Computed values

compound; space group; theory; remark; calculated band-gap energy [eV]
Cd2ScSbO6; R3; HSE; -; 3.64
Tl₃Pu₂HfSe₆; C2/m; HSE; -; 0.37
CaCoSnO₄; Imma; HSE; -; 3.16
TlCu(SO4)(OH); P21/m; HSE; -; 3.89
Gd₂HfO₅; Cmcm; HSE; -; 5.43
LaAg₄; I4/mmm; r²SCAN; -; 0.00
Sr₃Cu₂O₅; Immm; HSE; -; 2.85
BaInN; C2/m; HSE; -; 0.00
Ga₂TiF₆; P3̄m1; HSE; -; 1.23
ScMgPdGa; F-43m; HSE; -; 0.00
La4RhAg; C2/c; r²SCAN; -; 0.00
Tl₂CrS₃; C2/c; HSE; -; 0.69
Ac₂O₂(SO₄); C2/c; HSE; -; 6.27
CsTi(C₂O₄)₂·5H₂O; P2₁/m; HSE; -; 3.04
Ca₃Tb₂PuN₆; C2/m; HSE; 4f levels left out; 1.35
NaGaPaCl₆; P3̄1c; HSE; -; 3.37